* LaHfN2 (R-3m): r²SCAN states at the Fermi level 0.27 per eV per atom
* Cr₂IrC (R3m, no. 160): r²SCAN states at the Fermi level 0.69 per eV per atom
* K3Ag2PbCl9 (P-3m1): r2SCAN+rVV10 states at the Fermi level 0.34 per eV per atom
* La₂IrAgGe₄ (Amm2, no. 38): r²SCAN states at the Fermi level 0.31 per eV per atom
* Ag₇Se₃F (Cm, no. 8): r²SCAN states at the Fermi level 0.14 per eV per atom
* Hf3Zr4P8 (C2/m): r²SCAN states at the Fermi level 0.36 per eV per atom
* Y₂GaS (Cmcm, no. 63): r²SCAN states at the Fermi level 0.39 per eV per atom
* Y₄IrTe₂Se (P2/m, no. 10): r2SCAN+rVV10 states at the Fermi level 0.52 per eV per atom
* Ca₂RhGe₂ (P4/mbm, no. 127): r²SCAN states at the Fermi level 0.35 per eV per atom
* W₃Mn₂₀C₆ (R3̄m, no. 166): r²SCAN states at the Fermi level 0.61 per eV per atom
* Sr2PdSi3 (P6/mmm): r²SCAN states at the Fermi level 0.33 per eV per atom
* Sc₄RhPdCu₂ (R3̄m, no. 166): r²SCAN states at the Fermi level 0.58 per eV per atom
* YPdAl (Pbcm, no. 57): r²SCAN states at the Fermi level 0.66 per eV per atom
* ScPd₂ZnGa₂ (P3̄m1, no. 164): r²SCAN states at the Fermi level 0.45 per eV per atom
* La₅SnSe₄ (I4/m, no. 87): r2SCAN+rVV10 states at the Fermi level 0.47 per eV per atom
* Na₂GaAs₂ (C2/m, no. 12): r²SCAN states at the Fermi level 0.16 per eV per atom